Simulation summary

* 2H-MoS2 (space group P63/mmc) with I replacing 2.08% of the S atoms (7.7×10²⁰ cm⁻³), neutral dopants periodically arranged in the layered bulk, cell fixed to the undoped r2SCAN+rVV10 one, spin-orbit interaction omitted: LAK on r2SCAN+rVV10 geometries (remark: not checked against measurements; its carriers are neither clearly free nor bound) doping-induced shift of the lowest majority-spin CBM sublevel -0.323 eV, spectral weight carried by the lowest component of the split majority-spin conduction band edge 23 %, shift of the second-lowest majority-spin component of the split CBM relative to the undoped CBM -0.020 eV, spectral weight of the second-lowest level into which the conduction band edge splits, majority spin 70 %
* pristine (2×2) adatom–rest-atom Si(111) slab after HCl adsorption at 0.7 per nm², cell area 1.53 nm²: r2SCAN+rVV10 (remark: a rebuilt layer, which a real surface needn't reach) avg. Bader partial charge, added H on 1 Si -0.66 e, mean H-Si bond distance for added H coordinated to 1 Si 1.494 Å
* monoclinic hafnia (P2_1/c), complex formed by a lutetium-for-hafnium substitution and a zirconium-for-hafnium substitution, charge 0, spin 1/2, about C1 symmetry, nucleus: Hf with 7 O at 2.04 to 2.21 Å, 2.21 Å from the atom with the most spin: r2SCAN on HSE06 geometries (remark: the isotropic part lacks core polarization) isotropic hyperfine coupling constant of ¹⁷⁷Hf -13.6 MHz, dipolar ¹⁷⁷Hf hyperfine coupling constant T (A∥ = a_iso + 2T) -0.57 MHz
* gaseous Hf(iPr)(NMe2)2, name: bis(dimethylamido)(isopropyl)hafnium: ωB97M-V//ωB97X-D3(BJ) (remark: not checked against measurements) adiabatic IP (cation undergoes rearrangement) 5.22 eV
* amorphous oxide of In and Zn in the atomic ratio 1:1, In atom (with a share of the trapped electrons; neighbours O at 2.09, 2.10 and 2.18 Å; nearest metal In at 2.96 Å; 3.32 Å from the defect) at interstitial H (charge -1; as a hydroxyl; nearest metals Zn at 2.6 Å, Zn at 2.6 Å, In at 2.7 Å, In at 2.7 Å and Zn at 3.0 Å): r2SCAN ΔSCF (remark: not checked against measurements; a learned potential made the glass; it may ionize in a larger cell; metals trap two of the electrons, and in HSE06 such forms are almost never as stable as charge +1; includes a lasting rearrangement of the glass; without the cell's charged background, about 0.2 eV higher per unit of positive charge) In 3d core-level shift (CLS) from the mean In binding energy in the pristine film -0.59 eV
* cubic purple plague (Fm-3m), silicon diffusion via vacancies, Al-site species + V_Al pair, chemical-potential range cut off by elemental precipitation or spontaneous vacancies, stability against other compounds not imposed: RPBE on r2SCAN geometries (remark: the same calculation in r2SCAN missed its lab check; diffusion in real samples may be far faster) diffusion activation energy at the equilibrium vacancy concentration under Au-rich conditions 1.68 eV, diffusion activation energy at the equilibrium vacancy concentration under Al-rich conditions 2.31 eV
* cubic cadmium sulphide (F-43m), sheared along [11-2] on (111), cell otherwise free to relax: RPBE true shear stress τ at γ = 42% 2.72 GPa, true shear stress τ at γ = 45.5% 2.85 GPa, true shear stress τ at γ = 49% 2.92 GPa, true shear stress τ at γ = 52.5% 2.88 GPa, true shear stress τ at γ = 56% 2.48 GPa
* α-cristobalite SiO2(101) with 4.9 single silanols per nm², band of the O-H stretch of OH bonded to Si (one mode per cell) at the reacting site before the step O-SiMe3* + MoO2Cl2 → O-MoO2Cl* + SiMe3Cl (earlier: SiMe3(NMe2) binds at O-H and loses NMe2 as HNMe2), 1.6 nm² cell: r2SCAN+rVV10 (remark: not checked against measurements) absolute IR intensity A per cell (E-field perpendicular to the surface) 31 km/mol